compound & symmetry & theory & conduction-band effective mass [m_e] \\
\hline
AtK2LaO6 & Fm-3m, cubic & DFT-r2SCAN & 0.45 \\
C9H6F3NOS & P21, monoclinic & r2SCAN+rVV10 & 4.70 \\
CuPrSrTe3 & Cmcm, orthorhombic & r2SCAN+rVV10 & 0.56 \\
Ac3Cs4O8Y & R-3m, rhombohedral & DFT-r2SCAN & 0.57 \\